trigonal Te in #152, substitutional I dopant (I_{Te}), 1 out of 27 by LDA -> calculated gap between filled and empty levels 0.000 eV
Ge2Si5 in #8, neutral vacant Si site (Va_{Si}) (site 6 of 10), 42-atom supercell by PBEsol -> calculated gap between filled and empty levels 0.000 eV